Within PET-MAD-S 1.6 (machine-learned potential), Zr3RhPd2Al3 (space group P-62m) (remark: doubtful: it relaxed to a cell whose proportions differ from the given one's by over 8%; without LO-TO splitting) is found to have a highest-frequency Γ mode without LO–TO splitting of 339 cm⁻¹.

monoclinic AsSc4Te4 (space group C2/m) was studied in DFT-PBEsol (remark: without LO-TO splitting), where its highest-frequency Γ mode without LO–TO splitting equals 251 cm⁻¹.

Within PET-OMat-S (machine-learned potential), trigonal HgS3TeZn3 (space group P3m1) (remark: without LO-TO splitting) is found to have a highest-frequency Γ mode without LO–TO splitting of 308 cm⁻¹.

tetragonal Co5Ga2Mn (space group I4/mmm) was studied in DFT-r2SCAN (remark: without LO-TO splitting), where its highest-frequency Γ mode without LO–TO splitting equals 296 cm⁻¹.